Computed values

rock-salt YAs [Fm-3m] by DFT (LDA) => average DOS within approximately ±0.2 eV of the Fermi level 0.118 states/eV per atom
CaHg₂Bi₂ [P-3m1] by DFT-PBEsol => average DOS within approximately ±0.2 eV of the Fermi level 0.315 states/eV per atom
MgLu₂Al [Fm-3m] by r2SCAN+rVV10 => average DOS within approximately ±0.2 eV of the Fermi level 0.503 states/eV per atom, mean carrier speed at the Fermi energy 4.936 10⁵ m/s, polycrystalline shear modulus in the Voigt-Reuss-Hill approximation 42.95 GPa, modulus of elasticity (Hill average) 105.2 GPa, C11 88.19 GPa, C12 51.22 GPa
Cr₃CoPdNi [P4mm] by DFT-PBE (remark: doubtful) => average DOS within approximately ±0.2 eV of the Fermi level 1.265 states/eV per atom, electron spin polarization in an energy window around E_F 10.19 %, largest atomic spin magnetic moment 2.369 μ_B